First-principles data

compound, symmetry, case, functional, remark, result
alpha-TeO2, P41212, "Cu substituting for Te, 1 in 16", WC, "doubtful: the moment doesn't fit the electron count, so bands are partly filled on this k-mesh", net μ_spin per cell 0.814 μ_B; largest on-site spin moment 0.080 μ_B
trigonal Mg₂HgZnTe₄ (magnesium mercury zinc telluride), "P3m1, #156", "(11-20) facet, slab thickness = 4.5 Å", HSE06, -, electron affinity 3.04 eV
trigonal CdZn₂Se₃ (cadmium zinc selenide), "P3m1, #156", "(11-20) facet, slab thickness = 8.2 Å", Stillinger-Weber (force field), -, surface energy γ 0.86 J/m²
tetragonal Au-Ag-Zn compound Au₅Ag₄Zn₄, "I4/m, #87", -, PBEsol, -, electronic DOS in a window of about ±0.4 eV centered on the Fermi energy 0.284 states/eV per atom; Hill shear modulus 26.05 GPa; E_VRH 73.49 GPa; elastic tensor component C11 157.7 GPa; elastic tensor component C12 123.7 GPa; elastic tensor component C13 127.2 GPa
monoclinic Hf₅CrN₆ (hafnium chromium nitride), "P2/m, #10", "neutral nitrogen self-interstitial, 24-atom host supercell", PBEsol+DMFT, -, max. long-lived d moment (PM state) 1.635 μ_B; largest unscreened (instantaneous) d-shell local moment 2.317 μ_B
Zr3TiRh4, P4/mmm, "Hf substituting for Zr (12-fold site), 1 in 12", r2SCAN, -, electronic DOS in a window of about ±0.4 eV centered on the Fermi energy 0.945 states/eV per atom
tetragonal Ni-Cu compound NiCu₈, "I4/mmm, #139", -, PBEsol, -, minimum optical phonon frequency ω_min at the Γ point (imaginary modes negative) 155.2 cm^-1
monoclinic V₆C₅, "C2/m, #12", -, LDA, -, electronic DOS in a window of about ±0.4 eV centered on the Fermi energy 0.475 states/eV per atom
tetragonal Cs₃Au₂I (cesium gold iodide), "P4/mmm, #123", "substitutional sulfur on the iodine site, 1/4 substitution", PBEsol+D3, "doubtful: the moment doesn't fit the electron count, so bands are partly filled on this k-mesh", net μ_spin per cell 0.808 μ_B; largest on-site spin moment 0.703 μ_B
rhombohedral KSnF₃ (potassium tin fluoride), "R-3, #148", "(10-11) facet, slab thickness = 16.0 Å", HSE06, -, calculated bandgap 4.68 eV
hexagonal Mg-Zn compound Mg₄Zn₃, "P6₃/m, #176", "(0001) facet, slab thickness = 4.6 Å", HSE06, -, calculated bandgap 0.00 eV
CsAuNH3, C2/c, "K substituting for Cs, 1 in 8", AM05, -, calculated largest spacing between adjacent energy levels near the Fermi level 0.611 eV; calculated ε(lowest unoccupied) − ε(highest occupied) 0.611 eV
InVO₄-V, -, "substitutional niobium on the vanadium site, 1/4 substitution", LAK, doubtful: it includes the strain energy of another functional's geometry, substitution energy -1.08 eV
L12 NbRu₃, -, "substitutional tungsten on the niobium site, 1/8 substitution", OFR2, doubtful: it includes the strain energy of another functional's geometry, substitution energy 0.44 eV
CsC2N2I3, Pmmn, "Si substituting for N, 1 in 8", HSE06, doubtful: it includes the strain energy of another functional's geometry, substitution energy 4.06 eV
IrZnGa4, I4/mcm, "neutral Ir vacancy, 24-atom cell", r2SCAN, -, electronic DOS in a window of about ±0.4 eV centered on the Fermi energy 0.375 states/eV per atom
monoclinic Hf₂PdSi₂ (hafnium palladium silicide), "C2/m, #12", "(100) facet, slab thickness = 4.5 Å", r2SCAN, -, average nearest-neighbor distance ⟨dNN⟩ 2.555 Å; slab thickness d between the centres of the outermost atoms 3.501 Å; shortest interatomic distance 2.437 Å
hexagonal Sr-Pt-Bi compound Sr₆PtBi₂, "P-62m, #189", "neutral platinum antisite on the bismuth site, 27-atom host supercell", vdW-DF-cx, -, electronic DOS in a window of about ±0.4 eV centered on the Fermi energy 0.612 states/eV per atom
Hg7Se2Te5, P1, "S substituting for Te (site 2 of 5), 1 in 10", r2SCAN, -, lattice parameter along the a axis 4.540 Å; b-axis lattice constant 7.862 Å; unit-cell edge length c 13.57 Å; average distance from the impurity site to the 4 nearest atoms 2.609 Å; lattice volume change on a per-atom basis -2.184 %
Ti5Pt3, P63/mcm, "neutral Ti vacancy (15-fold site), 32-atom cell", SOGGA, -, electronic DOS in a window of about ±0.4 eV centered on the Fermi energy 1.192 states/eV per atom
trigonal InGa₇Te₃Se₅, "P3m1, #156", -, HSE06+D3(BJ), -, calculated largest spacing between adjacent energy levels near the Fermi level 0.974 eV; calculated ε(lowest unoccupied) − ε(highest occupied) 0.974 eV
monoclinic CuAlSTe, "Cc, #9", "(010) facet, slab thickness = 4.0 Å", r2SCAN, -, ionization potential 5.82 eV
Mg2TaPd9, P4/mmm, "neutral Pd vacancy (site 1 of 4), 24-atom cell, from the pure elements", HSE06, doubtful: it includes the strain energy of another functional's geometry, E_f 1.97 eV
orthorhombic Ta-W compound Ta₁₃W₃, "Amm2, #38", "neutral vacancy on the tantalum sublattice (site 2 of 7), Ta-rich environment, 32 atoms per supercell", PBEsol, -, E_f 3.25 eV
trigonal RbIrPoO₆, "P312, #149", "neutral lithium at an interstitial site, 27-atom host supercell", LDA, -, net μ_spin per cell 5 μ_B; largest on-site spin moment 0.819 μ_B
Th2Al2C3, Pnnm, -, PBEsol, -, electronic DOS in a window of about ±0.4 eV centered on the Fermi energy 0.190 states/eV per atom
tetragonal Ca₃AsClBr₂, "P4/mmm, #123", "substitutional selenium on the arsenic site, 1/4 substitution", PBEsol, -, substitution energy -0.53 eV
monoclinic Cs₂Po₅, "C2/m, #12", -, PBEsol, -, minimum optical phonon frequency ω_min at the Γ point (imaginary modes negative) 24.36 cm^-1
LaYFe2CGe2, Cm, "(010) surface, 4.0 Å film", r2SCAN, -, surface energy γ 1.75 J/m²
tetragonal Ru-Cu-Al compound Ru₂CuAl₃, "P4/nmm, #129", "(100) facet, slab thickness = 6.3 Å", HSE12s, -, work function φ 4.85 eV
GeBiTe3, P-31m, "sheet, 3 layers", r²SCAN+D3(BJ), doubtful, me* 0.11 m_0
SrRh3Zn2, P6/mmm, -, PBEsol, -, volume per atom 17.0 Å^3/atom